Relaxed structures from a DFT study of SiHCl2 adsorbed on Si-terminated PtSi(011) (axes b < a < c) precovered with 6.3 Cl per nm²

They can include metastable forms and reference structures, such as a clean host or a free molecule. Learned potentials proposed many of the starting structures, and made any amorphous part.

A slab (Cl12HPt48Si49), relaxed in rev-vdW-DF2 with the first 48 atoms held:
110
Lattice="13.2958 0 0 -5.9615 11.8844 0 0 0 25" pbc="T T F"
Si 6.135 1.099 6
Si 12.101 1.52 6
Si 1.321 4.07 6
Si 7.286 4.491 6
Si -3.494 7.041 6
Si 2.472 7.462 6
Si 4.988 10.012 6
Si -2.342 10.433 6
Pt 3.877 0.831 6.859
Pt 8.06 2.352 6.859
Pt -0.938 3.802 6.859
Pt 3.245 5.323 6.859
Pt 7.544 6.773 6.859
Pt -1.569 8.294 6.859
Pt 2.729 9.744 6.859
Pt 6.912 11.265 6.859
Pt 10.164 0.376 7.21
Pt 1.167 1.826 7.21
Pt 5.35 3.347 7.21
Pt 9.648 4.797 7.21
Pt 0.535 6.318 7.21
Pt 4.834 7.768 7.21
Pt -4.279 9.289 7.21
Pt 0.019 10.739 7.21
Si 7.906 0.108 8.069
Si 10.422 2.658 8.069
Si 3.091 3.079 8.069
Si 5.607 5.629 8.069
Si -1.723 6.051 8.069
Si 0.793 8.601 8.069
Si 6.758 9.022 8.069
Si -4.021 11.572 8.069
Si 4.608 0.151 9.099
Si 7.124 2.701 9.099
Si -0.206 3.122 9.099
Si 2.31 5.672 9.099
Si 8.275 6.093 9.099
Si -2.505 8.643 9.099
Si 3.461 9.065 9.099
Si 5.977 11.615 9.099
Pt 0.567 0.984 9.958
Pt 4.866 2.433 9.958
Pt 9.049 3.955 9.958
Pt 0.051 5.405 9.958
Pt 4.234 6.926 9.958
Pt 8.533 8.376 9.958
Pt -0.58 9.897 9.958
Pt 3.719 11.347 9.958
Pt 6.969 0.444 10.261
Pt 11.172 1.966 10.265
Pt 2.132 3.447 10.261
Pt 6.337 4.928 10.279
Pt -2.687 6.406 10.273
Pt 1.568 7.904 10.293
Pt 5.779 9.385 10.276
Pt -3.266 10.894 10.273
Si 2.877 1.309 11.122
Si 8.921 1.66 11.086
Si -1.957 4.262 11.092
Si 4.088 4.632 11.113
Si 6.5 7.248 11.074
Si -0.692 7.604 11.066
Si 7.779 10.565 11.075
Si 1.763 10.185 11.212
Si -0.529 1.174 12.237
Si 5.533 1.594 12.202
Si 8.016 4.2 12.202
Si 0.712 4.61 12.265
Si 3.158 7.209 12.347
Si 9.2 7.602 12.26
Si -1.608 10.181 12.258
Si 4.325 10.447 12.343
Pt 10.428 0.86 12.89
Pt 1.437 2.324 12.88
Pt 5.682 3.869 13.038
Pt 0.827 6.93 13.044
Pt -3.928 9.924 13.038
Pt 0.403 11.335 13.002
Pt 9.989 5.37 13.064
Pt 7.268 6.367 13.126
Pt -1.824 7.877 13.133
Pt 5.197 8.285 13.076
Pt 7.854 1.978 13.204
Pt -1.229 3.446 13.167
Pt 3.033 4.935 13.193
Pt 6.668 10.781 13.162
Pt 3.591 0.486 13.264
Pt 2.422 9.366 13.631
Si 1.298 0.18 14.087
Si -1.078 5.731 14.095
Si 5.056 6.007 14.119
Si 7.506 8.663 14.089
Si 0.055 9.154 14.105
Si 2.618 11.75 14.213
Si 9.435 3.436 14.416
Si 4.297 2.473 14.475
Cl 11.129 2.548 15.492
Cl 2.719 3.57 15.508
Si 2.76 8.89 15.972
Cl -0.697 9.397 16.019
Cl 0.819 0.403 16.087
Cl 5.334 1.789 16.139
Cl 8.372 4.092 16.076
Cl -0.872 5.599 16.14
Cl 8.045 8.353 16.055
Cl 8.743 0.281 16.242
Cl 5.279 5.875 16.16
Cl 2.231 6.946 16.478
Cl 4.701 9.237 16.622
H 1.915 9.694 16.879

A slab (Cl12HPt48Si49), relaxed in rev-vdW-DF2 with the first 48 atoms held:
110
Lattice="13.2958 0 0 -5.9615 11.8844 0 0 0 25" pbc="T T F"
Si 6.135 1.099 6
Si 12.101 1.52 6
Si 1.321 4.07 6
Si 7.286 4.491 6
Si -3.494 7.041 6
Si 2.472 7.462 6
Si 4.988 10.012 6
Si -2.342 10.433 6
Pt 3.877 0.831 6.859
Pt 8.06 2.352 6.859
Pt -0.938 3.802 6.859
Pt 3.245 5.323 6.859
Pt 7.544 6.773 6.859
Pt -1.569 8.294 6.859
Pt 2.729 9.744 6.859
Pt 6.912 11.265 6.859
Pt 10.164 0.376 7.21
Pt 1.167 1.826 7.21
Pt 5.35 3.347 7.21
Pt 9.648 4.797 7.21
Pt 0.535 6.318 7.21
Pt 4.834 7.768 7.21
Pt -4.279 9.289 7.21
Pt 0.019 10.739 7.21
Si 7.906 0.108 8.069
Si 10.422 2.658 8.069
Si 3.091 3.079 8.069
Si 5.607 5.629 8.069
Si -1.723 6.051 8.069
Si 0.793 8.601 8.069
Si 6.758 9.022 8.069
Si -4.021 11.572 8.069
Si 4.608 0.151 9.099
Si 7.124 2.701 9.099
Si -0.206 3.122 9.099
Si 2.31 5.672 9.099
Si 8.275 6.093 9.099
Si -2.505 8.643 9.099
Si 3.461 9.065 9.099
Si 5.977 11.615 9.099
Pt 0.567 0.984 9.958
Pt 4.866 2.433 9.958
Pt 9.049 3.955 9.958
Pt 0.051 5.405 9.958
Pt 4.234 6.926 9.958
Pt 8.533 8.376 9.958
Pt -0.58 9.897 9.958
Pt 3.719 11.347 9.958
Pt 11.182 1.957 10.25
Pt 6.943 0.456 10.272
Pt 2.165 3.458 10.267
Pt 6.357 4.936 10.315
Pt -2.695 6.435 10.293
Pt 1.509 7.899 10.253
Pt 5.805 9.369 10.277
Pt -3.25 10.878 10.296
Si 2.894 1.296 11.119
Si 8.934 1.657 11.056
Si -1.953 4.279 11.062
Si 6.547 7.224 11.126
Si 1.701 10.197 11.059
Si 7.805 10.553 11.083
Si 4.123 4.621 11.171
Si -0.743 7.628 11.212
Si -0.474 1.228 12.248
Si 5.546 1.513 12.184
Si 0.751 4.6 12.242
Si 3.185 7.14 12.19
Si 8.003 4.194 12.26
Si 9.285 7.578 12.329
Si 4.375 10.554 12.252
Si -1.606 10.079 12.367
Pt 1.51 2.367 12.866
Pt 10.497 0.987 13.01
Pt 5.638 3.74 12.968
Pt 0.884 6.899 13.001
Pt 5.169 8.328 13.016
Pt 7.838 1.888 13.146
Pt -1.242 3.397 13.142
Pt 10.027 5.341 13.051
Pt 2.446 9.328 13.128
Pt -3.951 9.888 13.076
Pt 6.655 10.852 13.125
Pt 0.404 11.253 13.063
Pt 7.34 6.461 13.213
Pt 3.612 0.455 13.274
Pt 3.115 4.984 13.296
Pt -1.769 7.854 13.615
Si 1.31 0.227 14.081
Si 9.782 3.112 14.09
Si -0.918 5.633 14.104
Si 7.35 8.748 14.132
Si 2.687 11.627 14.082
Si 0.258 9.074 14.236
Si 4.336 2.424 14.493
Si 4.539 6.546 14.485
Cl 6.171 5.57 15.519
Cl 2.843 3.584 15.574
Si -2.395 7.951 15.948
Cl 0.739 0.598 16.031
Cl -0.409 5.075 16.037
Cl 5.459 1.773 16.121
Cl 9.395 3.196 16.113
Cl 3.464 7.221 16.127
Cl 3.224 11.412 16.061
Cl 7.046 8.934 16.165
Cl 0.525 9.397 16.262
Cl 9.367 6.627 16.42
Cl -2.949 9.843 16.602
H -1.328 7.535 16.883

A slab (Cl12HPt48Si49), relaxed in rev-vdW-DF2 with the first 48 atoms held:
110
Lattice="13.2958 0 0 -5.9615 11.8844 0 0 0 25" pbc="T T F"
Si 6.135 1.099 6
Si 12.101 1.52 6
Si 1.321 4.07 6
Si 7.286 4.491 6
Si -3.494 7.041 6
Si 2.472 7.462 6
Si 4.988 10.012 6
Si -2.342 10.433 6
Pt 3.877 0.831 6.859
Pt 8.06 2.352 6.859
Pt -0.938 3.802 6.859
Pt 3.245 5.323 6.859
Pt 7.544 6.773 6.859
Pt -1.569 8.294 6.859
Pt 2.729 9.744 6.859
Pt 6.912 11.265 6.859
Pt 10.164 0.376 7.21
Pt 1.167 1.826 7.21
Pt 5.35 3.347 7.21
Pt 9.648 4.797 7.21
Pt 0.535 6.318 7.21
Pt 4.834 7.768 7.21
Pt -4.279 9.289 7.21
Pt 0.019 10.739 7.21
Si 7.906 0.108 8.069
Si 10.422 2.658 8.069
Si 3.091 3.079 8.069
Si 5.607 5.629 8.069
Si -1.723 6.051 8.069
Si 0.793 8.601 8.069
Si 6.758 9.022 8.069
Si -4.021 11.572 8.069
Si 4.608 0.151 9.099
Si 7.124 2.701 9.099
Si -0.206 3.122 9.099
Si 2.31 5.672 9.099
Si 8.275 6.093 9.099
Si -2.505 8.643 9.099
Si 3.461 9.065 9.099
Si 5.977 11.615 9.099
Pt 0.567 0.984 9.958
Pt 4.866 2.433 9.958
Pt 9.049 3.955 9.958
Pt 0.051 5.405 9.958
Pt 4.234 6.926 9.958
Pt 8.533 8.376 9.958
Pt -0.58 9.897 9.958
Pt 3.719 11.347 9.958
Pt 11.151 1.961 10.243
Pt 1.518 7.919 10.241
Pt 5.798 9.373 10.249
Pt 6.935 0.456 10.263
Pt 2.144 3.431 10.259
Pt 6.378 4.921 10.26
Pt -2.68 6.446 10.315
Pt -3.257 10.855 10.27
Si 2.884 1.276 11.079
Si 8.897 1.661 11.142
Si -1.958 4.278 11.064
Si 4.151 4.605 11.081
Si 6.559 7.226 11.083
Si 1.722 10.188 11.078
Si 7.804 10.545 11.06
Si -0.757 7.666 11.259
Si 0.762 4.54 12.221
Si 3.226 7.126 12.238
Si -0.417 1.188 12.261
Si 5.571 1.614 12.274
Si 8.082 4.217 12.311
Si -1.597 10.044 12.298
Si 4.397 10.524 12.258
Si 9.297 7.537 12.351
Pt 0.866 6.82 12.828
Pt 10.544 0.955 12.99
Pt 1.589 2.36 13.003
Pt 5.217 8.315 12.985
Pt 0.414 11.265 13.006
Pt -1.177 3.361 13.097
Pt 5.701 3.934 13.056
Pt 10.114 5.357 13.093
Pt 2.476 9.34 13.14
Pt -3.918 9.839 13.07
Pt 6.692 10.793 13.12
Pt 3.623 0.406 13.175
Pt 3.04 4.839 13.15
Pt 7.276 6.374 13.192
Pt 7.895 1.964 13.313
Pt -1.711 7.944 13.792
Si 1.323 0.142 14.085
Si 3.785 2.696 14.135
Si -0.865 5.694 14.093
Si 4.978 6.1 14.085
Si 7.414 8.677 14.113
Si 2.71 11.617 14.061
Si 9.935 3.089 14.159
Si -0.166 9.584 14.654
Cl 6.879 2.311 15.52
Cl 1.493 8.554 15.571
Cl -0.2 5.017 15.928
Si -2.566 7.944 16.048
Cl 0.865 0.376 16.079
Cl 4.505 6.312 16.081
Cl 3.118 11.441 16.066
Cl 3.666 2.638 16.186
Cl 10.069 3.067 16.201
Cl 7.183 8.792 16.16
Cl -0.825 10.829 16.19
H -3.319 9.186 16.341
Cl 9.428 6.355 16.379
Cl -1.209 7.76 17.608

A slab (Cl10Pt48Si48), relaxed in rev-vdW-DF2 with the first 48 atoms held:
106
Lattice="13.2958 0 0 -5.9615 11.8844 0 0 0 25" pbc="T T F"
Si 6.135 1.099 6
Si 12.101 1.52 6
Si 1.321 4.07 6
Si 7.286 4.491 6
Si -3.494 7.041 6
Si 2.472 7.462 6
Si 4.988 10.012 6
Si -2.342 10.433 6
Pt 3.877 0.831 6.859
Pt 8.06 2.352 6.859
Pt -0.938 3.802 6.859
Pt 3.245 5.323 6.859
Pt 7.544 6.773 6.859
Pt -1.569 8.294 6.859
Pt 2.729 9.744 6.859
Pt 6.912 11.265 6.859
Pt 10.164 0.376 7.21
Pt 1.167 1.826 7.21
Pt 5.35 3.347 7.21
Pt 9.648 4.797 7.21
Pt 0.535 6.318 7.21
Pt 4.834 7.768 7.21
Pt -4.279 9.289 7.21
Pt 0.019 10.739 7.21
Si 7.906 0.108 8.069
Si 10.422 2.658 8.069
Si 3.091 3.079 8.069
Si 5.607 5.629 8.069
Si -1.723 6.051 8.069
Si 0.793 8.601 8.069
Si 6.758 9.022 8.069
Si -4.021 11.572 8.069
Si 4.608 0.151 9.099
Si 7.124 2.701 9.099
Si -0.206 3.122 9.099
Si 2.31 5.672 9.099
Si 8.275 6.093 9.099
Si -2.505 8.643 9.099
Si 3.461 9.065 9.099
Si 5.977 11.615 9.099
Pt 0.567 0.984 9.958
Pt 4.866 2.433 9.958
Pt 9.049 3.955 9.958
Pt 0.051 5.405 9.958
Pt 4.234 6.926 9.958
Pt 8.533 8.376 9.958
Pt -0.58 9.897 9.958
Pt 3.719 11.347 9.958
Pt 6.954 0.472 10.279
Pt 11.166 1.971 10.264
Pt 2.136 3.442 10.262
Pt 6.348 4.926 10.3
Pt -2.685 6.411 10.299
Pt 1.551 7.895 10.264
Pt 5.793 9.381 10.27
Pt -3.257 10.887 10.284
Si 2.887 1.302 11.133
Si 8.921 1.674 11.121
Si -1.968 4.263 11.104
Si 4.11 4.609 11.102
Si 6.519 7.242 11.083
Si -0.693 7.598 11.089
Si 1.714 10.205 11.082
Si 7.792 10.562 11.077
Si -0.499 1.177 12.236
Si 5.555 1.618 12.236
Si 8.018 4.193 12.228
Si 0.717 4.604 12.262
Si 3.208 7.16 12.299
Si 9.205 7.583 12.282
Si -1.594 10.157 12.295
Si 4.384 10.476 12.277
Pt 10.463 0.874 12.893
Pt 1.465 2.321 12.893
Pt 0.858 6.918 13.041
Pt 5.685 3.883 13.124
Pt 9.988 5.358 13.12
Pt 5.222 8.309 13.059
Pt -3.917 9.896 13.075
Pt 0.407 11.325 13.059
Pt -1.222 3.438 13.165
Pt 3.037 4.904 13.161
Pt 7.257 6.37 13.165
Pt -1.804 7.864 13.176
Pt 2.415 9.331 13.173
Pt 6.694 10.783 13.163
Pt 3.619 0.477 13.277
Pt 7.873 1.97 13.272
Si 1.323 0.178 14.095
Si -1.035 5.712 14.106
Si 4.995 6.076 14.117
Si 7.486 8.661 14.114
Si 0.15 9.089 14.113
Si 2.658 11.662 14.102
Si 4.3 2.464 14.513
Si 9.362 3.474 14.497
Cl 11.032 2.546 15.537
Cl 2.712 3.557 15.526
Cl 0.826 0.42 16.09
Cl 8.306 4.173 16.149
Cl -0.618 5.544 16.124
Cl 4.687 6.345 16.14
Cl 7.869 8.386 16.122
Cl -0.251 9.315 16.124
Cl 3.075 11.353 16.102
Cl 5.335 1.787 16.184
